First-principles data

1. a Ge dangling bond (backed by two Si and one Ge) with added Cl near the interface of SiO2 on relaxed Si0.25Ge0.75(001), 1.4 Å into the Si0.25Ge0.75 from interface 1: HISS (remark: one site in one model; shallow levels aren't counted; a lower structure may be missing) charge state stable throughout the band gap of Si0.25Ge0.75 0.00 e